First-principles data

## cubic NiAs2
hybrid DFT (HSE06) results
theoretical E_g: 0.0 eV
measured: NiAs2 (β, rammelsbergite, marcasite type, Pnnm): band gap 0.05 eV (ceramic, approximate thermal gap from 400-500 K data, sintered sample, resistivity versus temperature)